First-principles data

Crystal, Symmetry, System, Theory, Remark, Result
LuNbO4, I41/amd, -, DFT-r2SCAN, doubtful: two programs disagree under PBEsol, E_f -3.35 eV atom⁻¹
ZnSnSb2, I-42d, "Si substituting for Zn, 1 in 8", PBEsol+D3(BJ), doubtful, total magnetization of the cell 0.471 Bohr magnetons; highest spin magnetic moment among all atomic sites 0.030 Bohr magnetons
trigonal Pd2TeSe6, P-31m, -, DFT-PBEsol, doubtful: it relaxed to a cell whose proportions differ from the given one's by over 8%; without LO-TO splitting, highest Γ-point phonon frequency 205 cm⁻¹
trigonal TiPtS4, P-3m1, "Fe dopant on a Ti site, 1/4 substitution", DFT (LDA), doubtful: it includes the strain energy of another functional's geometry, energy of substitution 3.58 eV
Sn2GeSi, P21/m, "(010) surface, 4.3 Å film, hydrogen-capped", DFT (LDA), doubtful: it includes the strain energy of another functional's geometry, surface energy γ relative to the bulk crystal and gas-phase H2 0.314 J/m2
monoclinic HfAu5, C2/m, "(110) surface plane, film thickness 14.4 Å", TM, doubtful: it includes the strain energy of another functional's geometry, E_surf 1.76 J/m2
TiGa2, -, "(001) slab, film thickness ~12 Å", DFT-r2SCAN, -, D(E) averaged from about 0.2 eV below to about 0.2 eV above E_F 0.382 states/eV per atom
trigonal Sn4PtS2Se8, P3m1, "neutral Se-site vacancy (site 7 of 8), supercell size: 45 atoms", SCAN0, -, computed maximum gap around the Fermi energy 1.581 eV; computed energy gap between occupied and unoccupied states 1.581 eV; total magnetization of the cell 0.000 Bohr magnetons; highest spin magnetic moment among all atomic sites 0.000 Bohr magnetons